First-principles data

| crystal | space group | system | functional | remark | result | observed |
|---|---|---|---|---|---|---|
| Ti6AuZn | Pm-3 | - | a learned potential, on slabs that it relaxed and DFT didn't | - | mean surface energy γ of the equilibrium morphology (slabs relaxed by ML force field, not by DFT) 2.33 J m-2; area fraction of the dominant facet family in the Wulff shape (MLIP-relaxed slabs, no DFT relaxation) 42.4 %; Wulff shape flatness (MLIP-relaxed slabs, no DFT relaxation) 1; elongation of the Wulff construction from slabs optimized with a machine learning interatomic potential but not with DFT 1; equilibrium morphology sphericity (slabs optimised by ML potential, not by DFT) 0.98 | - |
| Zn5TeSe4 | I-4 | - | r2SCAN+rVV10 | - | G 29 GPa; Young's modulus E 75 GPa | - |
| Th2AgZnSi2 | P-6m2 | neutral missing Zn atom | r2SCAN+rVV10 | - | change in total cell magnetization due to one vacancy 0.00 μ_B | - |
| Zn3N4Te | Pmn21 | - | DFT-r2SCAN | - | mass per unit volume 6.27 g/cm³; E_coh 3.10 eV per atom | - |
| SrGe2 | P-3m1 | (02-21) surface | DFT-r2SCAN | - | workfunction 3.56 eV | - |
| ZrSnO4 | P2/c | (110) face | r2SCAN+rVV10 | - | surface formation energy 1.63 J m-2 | - |
| NaTlBaO3 | Cc | - | DFT-HSE06 | - | computed band gap 2.41 eV | - |
| Cu2InBS4 | I-4 | - | DFT-r2SCAN | - | E_f -0.52 eV per atom | - |
| Ta2NiSi2 | C2/m | (311) face, NSP calculation | DFT-r2SCAN | - | surface formation energy 2.54 J m-2 | - |
| Ti6Ga2N | P-3m1 | neutral missing N atom | DFT-r2SCAN | - | change in total cell magnetization due to one vacancy 0.00 μ_B | - |
| Sr4Ta2O9 | P-3c1 | O vacancy | r2SCAN, against HSE06's band edges | - | thermal ionisation energy of the V_O donor to the conduction band 1.77 eV; trap depth of the deepest defect level, relative to the nearest band edge 2.64 eV; acceptor ionization energy ΔEA from the valence band edge 5.24 eV | - |
| Na2IrO3 | C2/m | (001) face | DFT-r2SCAN | - | workfunction 2.00 eV | - |
| MnCo5Ge2 | I4/mmm | - | DFT-r2SCAN | - | mass per unit volume 8.77 g/cm³; energy above the convex hull of competing phases 134 meV/atom; E_coh 4.36 eV per atom; density of states at the Fermi level 0.42 per eV per atom | - |
| ScZrP2 | R-3m | (10-14) face | DFT-r2SCAN | - | surface formation energy 0.85 J m-2 | - |
| Cd2SeS | Pna21 | (110) face | DFT-r2SCAN | - | surface formation energy 0.37 J m-2 | - |
| Ca2Pd4Ge3 | Cmcm | - | DFT-r2SCAN | - | mass per unit volume 6.78 g/cm³; energy above the convex hull of competing phases 135 meV/atom; E_coh 4.21 eV per atom; density of states at the Fermi level 0.56 per eV per atom | - |
| Hf2Al | I4/mcm | (112) face | DFT-r2SCAN | - | workfunction 3.75 eV | - |
| LaSbOSe2 | P21/m | - | optB86b-vdW | - | net spin moment 0.00 Bohr magnetons per atom | - |
| T′-La2CuO4 | I4/mmm | - | r2SCAN+rVV10, with faces that a learned potential relaxed and DFT didn't | - | formation energy of a 5 nm nanoparticle from MLIP-relaxed slabs (no DFT relaxation) -2.794 eV per atom | - |
| Gd2ZrO5 | Pnma | - | DFT-HSE06 | - | computed band gap 5.39 eV | - |
| BiInSeS2 | Pnma | neutral missing In atom | DFT-r2SCAN | - | change in total cell magnetization due to one vacancy 0.00 μ_B | - |
| Hf3TiN2 | C2/m | (101) face | DFT-r2SCAN | - | surface formation energy 2.00 J m-2 | - |
| Ti2V2C3 | C2/m | (001) face | DFT-r2SCAN | - | workfunction 3.65 eV | - |
| MgZnSn2As4 | I-4 | interstitial Fe | the study of a defect (r2SCAN+rVV10, against HSE06's band edges) | - | formation energy of the defect with the Fermi level at mid-gap, under growth conditions that favour it 1.87 eV; ΔEf of the interstitial (EF at mid-gap, μ of the pure element) 1.82 eV | - |
| LuMnRu | Imma | - | DFT-r2SCAN | - | computed band gap 0.00 eV | - |
| Cu2ZnGeSeS3 | Cm | - | r2SCAN+rVV10 | - | atomic volume 19.0 Å^3/atom | - |
| B20 RhGe | - | - | DFT-r2SCAN | - | mass per unit volume 9.87 g/cm³; energy above the convex hull of competing phases 66 meV/atom; E_coh 5.15 eV per atom; density of states at the Fermi level 0.15 per eV per atom | RhGe (Pnma): density 9.7 g/cm³ (experimental, not X-ray) |
| CaMg2Pt | Cmcm | - | DFT-r2SCAN | - | bulk modulus K 53 GPa | - |
| Hf3C2O | C2/m | - | DFT-PBEsol | - | E_f -1.58 eV per atom | - |
| Cr3Si-type Ti3Pt | - | (111) face | DFT-r2SCAN | - | surface formation energy 2.19 J m-2 | - |
| Ge2BP | I-42d | (114) surface | DFT-r2SCAN | - | surface formation energy 1.42 J m-2 | - |
| Ta3MnRu4 | P4/mmm | (100) surface | RPBE | on the TaMnRu2 side of (100), with the saddle 0.30 eV below the gas | RPBE activation energy for H2O dissociation from the gas phase 0.00 eV | - |